Calculated properties

When TiN (titanium mononitride) (P63/mmc, hexagonal) is calculated with PBEsol, the density of states within about 0.4 eV of the Fermi level is 0.483 states/eV per atom. When Rb2LaBiS4 (P2/m, monoclinic) is calculated with r2SCAN0, the calculated smallest direct gap is 3.739 eV. When AlB3N4 (P-4m2, tetragonal) (under uniaxial strain of -1.5% in the [110] direction) is calculated with GFN1-xTB (tight binding), the energy relative to the unstrained cell is 2.110 meV/atom and the uniaxial stress, positive in tension is -6.227 GPa. We ran PET-OMat-S (machine-learned potential) on Hf4CN3 (P-3m1) and found that its volume is 12.0 Å³/atom. When Ag2Au2Al (C2/m, monoclinic) is calculated with LDA, the energy of formation is -0.22 eV/atom. When ZnMoO4 (zinc molybdenum oxide) (P21/c, monoclinic) is calculated with HISS, the calculated smallest direct gap is 6.825 eV. Experimentally, ZnMoO4 (wolframite, P2/c) has a band gap of 3.22 eV. We ran r2SCAN on Be2Hg5Te7 (R3m, rhombohedral) and found that its energy of formation is -0.20 eV/atom. We ran PET-OMAD-S+D3(BJ) (machine-learned potential) on Ca3CdO4 (Pmmm, orthorhombic) and found that its volume is 13.0 Å³/atom. We ran r2SCAN+D3(BJ) on Nb2O2IBr3 (P1, triclinic) (under uniaxial strain of +2% in the [010] direction) and found that its volume is 24.2 Å³/atom. When CsNaPH (P3m1, trigonal) (pressurized to 2 GPa) is calculated with MACE-MPA-0+D3(BJ) (machine-learned potential), the volume is 22.9 Å³/atom. When AuGeSiP3 (Cm, monoclinic) is calculated with PBEsol (remark: without LO-TO splitting), the top optical phonon is 482 cm-1. When CaMgAu2Si (I-4m2) is calculated with PBEsol (remark: without LO-TO splitting), the top optical phonon is 295 cm-1. We ran PBEsol on Gd3HfO (P-4m2) and found that its net moment is 0.00 μB/atom. When W2C3 (P63/mmc) is calculated with r2SCAN+D3(BJ), the energy of formation is 0.51 eV/atom. We ran PET-MAD-S 1.6 (machine-learned potential) on SnSi2Ge4C (Pm, monoclinic) and found that its energy of formation is 0.35 eV/atom. When LaCo3Pd2 (Cmmm) is calculated with r2SCAN+rVV10, the volume is 16.1 Å³/atom.